DFT results

r2SCAN+rVV10 predicts that Y2Zr2O6ClF (R-3m, rhombohedral) has a computed least direct gap of 2.68 eV.
r²SCAN gives Mg2ZnB30C6N24 (P-3, trigonal) a computed least direct gap of 1.81 eV.
r²SCAN gives Tm2TiO5 (Pnma, orthorhombic) (remark: 4f levels left out) a computed least direct gap of 3.98 eV.
r2SCAN+rVV10 predicts that LiAl7As6S2 (Pmc2_1, orthorhombic) has a computed least direct gap of 2.17 eV.